First-principles data

## Al<sub>3</sub>Sc (scandium trialuminide) (Pm-3m, no. 221), V_Al–F complex, relative to the vacancy-free host, F adjacent to 1 Al and 2 Sc, HF as F source and H<sub>2</sub> as by-product, pure Al as reservoir for the removed Al
RPBE on rescaled r²SCAN geometries results
remark: not checked against measurements
solution energy without ZPE correction: 1.28 eV
E<sub>sol</sub> incl. r2SCAN ZPE: 1.22 eV

## InGaZnO<sub>4</sub> (indium gallium zinc oxide) (P2/m, no. 10), Va<sub>Zn</sub>, cation-ordered cell, M = 1 μB at charge -1, M = 0 μB at charge -2
DD-r²SCAN results
remark: one charge is never the lowest (negative U); such values missed their lab check
vertical luminescence energy for conduction-band electron capture, initial defect charge -1: 1.08 eV
vertical excitation energy from the defect level to the CBM, initial charge state -2: 3.35 eV
vertical luminescence energy for valence-band hole capture, initial defect charge -2: 0.73 eV
vertical hole photoionization energy of the defect in charge state -1: 3.00 eV

## diamond-cubic germanium, Ta<sub>Ge</sub>, net spin moment: 1 μB for charge 0, 2 μB for charge -1
DD-r²SCAN results
remark: from an extrapolated curve; such barriers missed their lab check, and real ones can be far lower
classical hole capture barrier at charge -1 from the configuration coordinate diagram: 0.40 eV

## amorphous SiO2 with 4.1 OH per nm², inhibitor layer of butanoic acid (bound by nPrCOOH + OH* → C4H7O2* + H2O), 1.45 nm² cell
optB88-vdW//r²SCAN+rVV10 results
remark: r2SCAN+rVV10 missed its lab check on layers' densities and losses; one patch of a glass that a learned potential made; the slab has a lower form
number of molecules per unit area at saturation (until sites run out or further molecules gain over 0.7 eV less than the first): 3.4 molecules per nm²

## ZrCl4 adsorbed on Si(100)-(2×1), with one OH and one H on each dimer, and every OH on the same side of the row, coverage 0.85 per nm², intact
r²SCAN+rVV10 results
net Bader charge of the adsorbate: -0.06 e
adsorbate-induced shift of the vacuum level: 1.16 eV

## β-Si<sub>3</sub>N<sub>4</sub>(0001) surface terminated with 6.0 NH<sub>2</sub> and 6.0 NH per nm², band of the antisymmetric N-H stretch of weakly hydrogen-bonded NH2 bonded to Si (3 modes per cell) at the reacting site before the step N-H* + Hf(OMe)4 → N-Hf(OMe)3* + MeOH, simulation cell of 1.5 nm²
rev-vdW-DF2 results
remark: such values missed their lab check in r2SCAN+rVV10
intensity-weighted mean harmonic frequency: 3491 cm⁻¹

## gaseous MoO(OMe)⁻, triplet, anion of: methoxooxomolybdenum
ωB97X-D3(BJ) results
shortest centre–ligand Mo–O bond distance: 1.705 Å
longest Mo–O distance from the central atom to a ligand: 1.918 Å
O-Mo-O bond angle: 145 deg

## disordered RuO<sub>2</sub>/Ru(0001) with 3.8 OH nm⁻², a stand-in for ruthenium's native oxide, reaction MoCl5 → MoCl4* + Cl*, supercell area of 1.57 nm²
optB88-vdW//r²SCAN+rVV10 results
remark: not checked against measurements; its electronic state is in doubt; one patch of a glass that a learned potential made; other bonds change too
ΔE<sub>rxn</sub> (separated reactants → adsorbed products): -2.41 eV

## solid Sn(C5H11)2Cl2 (C5H11 has SMILES [CH2-]CCCC), molecular crystal, space group P212121, 4 formula units per primitive cell, an ordered model of a disordered crystal
rev-vdW-DF2 results
ρ: 1.590 g cm⁻³
shortest lattice parameter: 6.522 Å
intermediate lattice parameter: 8.714 Å
largest of the lattice parameters a, b and c: 24.389 Å

## gas-phase ion-pair formation e⁻ + HfPhCl3 → HfCl3⁺ + Ph⁻ + e⁻
r²SCAN-D4//ωB97X-D3(BJ) results
remark: not checked against measurements
thermochemical threshold at 0 K: 10.55 eV

## oxygen atom at a regular site near the amorphous SiO<sub>2</sub>/amorphous InGaZnO<sub>4</sub> interface, 1.3 Å into the amorphous InGaZnO4 from interface 1, total charge +1, reaction: O-H → H on another O, sought towards the channel's middle
r²SCAN + transition-state theory with a kT/h prefactor results
remark: one path at one site in one model; may include a change elsewhere in the stack; not checked against measurements
log10 of the ZPE-corrected forward rate constant in s⁻¹ at 125 °C: 3.7
log10 of the ZPE-corrected forward rate constant in s⁻¹ at 400 °C: 7.7
log10 of the ZPE-corrected reverse rate constant in s⁻¹ at 125 °C: 7.9
log10 of the ZPE-corrected reverse rate constant in s⁻¹ at 400 °C: 10.2

## bcc Mo(001) / 4 atomic planes of rock-salt TiN(001) / bcc Mo(001) junction, bottom → top, ε<sub>max</sub> = 2.6%, close-packed rows ∥
PBEsol results
remark: the same calculation in r2SCAN missed its lab check; an idealized interface
work of adhesion per unit area of the upper Mo to the TiN: 5.06 J/m^2